transition-state theory on HSE06-D3(BJ)//r2SCAN+rVV10 predicts that the reaction O-H* + HfCl4 → O-HfCl3* + HCl at a full inhibitor layer of butanethiol (bound by BuSH + OH* → C4H9S* + H2O; 3.8 per nm²), less one molecule per cell, on m-HfO2(-111) with surface hydroxyls present as bridging OH (2.3 nm⁻²) and terminal OH (2.3 nm⁻²) (1.31 nm² cell, gas at 10 Pa) (remark: not checked against measurements; from a constrained structure, not a true saddle; with estimated vibrations) has an Arrhenius Ea of the reaction from the adsorbed state at 250 °C of 0.69 eV, a log10 of the forward rate constant from the adsorbed state (s⁻¹) at 250 °C of 6.4, a decadic logarithm of the reverse reaction rate constant, k in s⁻¹, at 250 °C of 12.7 and a log10 of the reactive sticking probability at 250 °C of 0.0. transition-state theory on rev-vdW-DF2//r2SCAN+rVV10 gives the reaction [C4H9S]* + Ru(cymene)(chd) → [C4H9S]Ru(cymene)* + chd (Ru(cymene)(chd) = (1,3-cyclohexadiene)(p-cymene)ruthenium) at a full inhibitor layer of butanethiol (bound by BuSH → C4H9S* + ½ H2; 5.6 per nm²) on clean (100) surface of TiN (1.78 nm² cell, gas at 10 Pa) (remark: not checked against measurements; from a constrained structure, not a true saddle; its electronic state is in doubt; the final products' energy is unknown; the reference layer relaxed to a lower form; with estimated vibrations) a log10 of the net rate per site in s⁻¹ at 150 °C, for this reaction in the absence of competing ones of -79.8, a log10 of the net rate per site in s⁻¹ at 250 °C, for this reaction in the absence of competing ones of -65.0 and a log10 of the net rate per site in s⁻¹ at 350 °C, for this reaction in the absence of competing ones of -55.0. transition-state theory on HSE06-D3(BJ)//r2SCAN+rVV10 predicts that bis(ethylcyclopentadienyl)ruthenium adsorbed on a full inhibitor layer of aniline (bound by aniline → C6H6N* + H*; 1.4 per nm²) on dried a-SiO2 with strained, exposed Si sites and 1.4 free OH/nm² (1.45 nm² cell, gas at 10 Pa) (remark: not checked against measurements; one patch of a glass that a learned potential made; the slab has a lower form; with estimated vibrations) has a common logarithm of the fraction of sites occupied by the intact molecule at equilibrium at 250 °C, disregarding reactions of -5.0.